{"compound": "tetragonal ordered Mg0.5Zn0.5O (100)", "space_group": "P4/nmm, no. 129", "system": "film thickness 6.0 Å", "method": "r2SCAN", "electron affinity χ [eV]": 3.55}
{"compound": "tetragonal Cu2GaAsSe4 (100)", "space_group": "I-42m, no. 121", "system": "film thickness 14.2 Å", "method": "HSE06", "electron affinity χ [eV]": 4.46}
{"compound": "rhombohedral ordered Mg0.2Hg0.8Te (010)", "space_group": "R3m, no. 160", "system": "film thickness 6.9 Å", "method": "PBEsol", "remark": "doubtful: the cell's symmetry or starting geometry may have kept it from a lower structure", "electron affinity χ [eV]": 4.03}
{"compound": "K2MnH6", "space_group": "Fm-3m", "system": "(110) surface, 5.7 Å film", "method": "r2SCAN+rVV10", "electron affinity χ [eV]": 2.40}
{"compound": "ordered Hf0.8Zr0.2S0.8Se1.2", "system": "two-dimensional (2D) nanosheet", "method": "vdW-DF-cx", "electron affinity χ [eV]": 5.16}
{"compound": "triclinic PdSeI2 (010)", "space_group": "P-1, no. 2", "system": "film thickness 19.0 Å", "method": "MGGAC", "electron affinity χ [eV]": 5.85}
{"compound": "Zr2S3Se", "space_group": "Pmn21", "system": "sheet, 2 layers", "method": "r2SCAN", "remark": "doubtful", "electron affinity χ [eV]": 5.33}
{"compound": "orthorhombic BaTeI (010)", "space_group": "Immm, no. 71", "system": "film thickness 16.2 Å", "method": "HSE06", "electron affinity χ [eV]": 3.32}
{"compound": "rhombohedral yttrium(III) selenide (10-11)", "space_group": "R-3c, no. 167", "system": "film thickness 8.8 Å", "method": "PBEsol", "electron affinity χ [eV]": 4.51}
{"compound": "rhombohedral MgLa2MnO6 (11-20)", "space_group": "R-3, no. 148", "system": "film thickness 5.5 Å", "method": "HSE06", "electron affinity χ [eV]": 3.92}
{"compound": "orthorhombic ordered PbS0.5Se0.5 (100)", "space_group": "Pmn2_1, no. 31", "system": "film thickness 4.3 Å", "method": "r2SCAN", "electron affinity χ [eV]": 3.08}
{"compound": "Cs2PoAt6", "space_group": "Fm-3m", "system": "(111) surface, 6.9 Å film", "method": "r2SCAN+D3(BJ)", "electron affinity χ [eV]": 3.99}
{"compound": "Mg2SSe", "space_group": "Pmmn", "system": "(100) surface, 7.5 Å film", "method": "LDA", "electron affinity χ [eV]": 4.14}
{"compound": "LaScO3", "space_group": "P21/m", "system": "(001) surface, 6.4 Å film", "method": "LDA", "electron affinity χ [eV]": 2.16}
{"compound": "Ca2LuSbO6", "space_group": "R-3", "system": "(11-20) surface, 5.7 Å film", "method": "PBEsol", "electron affinity χ [eV]": 3.66}
{"compound": "monoclinic Ba2SnTe3 (001)", "space_group": "C2/c, no. 15", "system": "film thickness 13.6 Å", "method": "HSE06", "electron affinity χ [eV]": 2.02}
{"compound": "triclinic Ca3SiO4Br2 (110)", "space_group": "P-1, no. 2", "system": "film thickness 8.8 Å", "method": "PBEsol+D3", "electron affinity χ [eV]": 1.99}
{"compound": "CuAsSe2", "system": "film, in (100) orientation,, about 8 Å thick, orientation given in the ordered crystal's axes, with antimony in place of the outermost arsenic", "method": "HISS", "electron affinity χ [eV]": 4.25}
{"compound": "rhombohedral ordered InP0.75As0.25 (11-20)", "space_group": "R3m, no. 160", "system": "film thickness 8.4 Å", "method": "r2SCAN", "electron affinity χ [eV]": 3.88}
{"compound": "rhombohedral cadmium cyanamide (11-20)", "space_group": "R-3m, no. 166", "system": "film thickness 5.3 Å", "method": "PBEsol", "electron affinity χ [eV]": 2.85}
{"compound": "tetragonal ordered Ga0.2Al0.8N (110)", "space_group": "I4/m, no. 87", "system": "film thickness 4.6 Å", "method": "vdW-DF3-opt2", "electron affinity χ [eV]": 3.88}
{"compound": "monoclinic Mg5CdS6 (010)", "space_group": "C2/m, no. 12", "system": "film thickness 11.1 Å", "method": "r2SCAN+rVV10+SOC", "electron affinity χ [eV]": 3.19}
{"compound": "tetragonal Rb4OBr2 (001)", "space_group": "I4/mmm, no. 139", "system": "film thickness 8.5 Å", "method": "PBEsol", "electron affinity χ [eV]": 1.52}
{"compound": "orthorhombic KPdH (100)", "space_group": "Cmcm, no. 63", "system": "film thickness 8.2 Å", "method": "HISS+SOC", "electron affinity χ [eV]": 2.43}